DFT results

cubic CrFe4Rh (space group #216), Rh_Cr (q = 0) center, 24-atom supercell, elemental reference states by PBEsol (remark: doubtful) → defect formation energy -0.1 eV
tetragonal VNi (space group #129), (001) face, 10.8 Å thin film by r2SCAN → average nearest-neighbor distance 2.430 Å, z_max − z_min of the slab's atomic positions 9.306 Å, shortest interatomic distance d_min 2.426 Å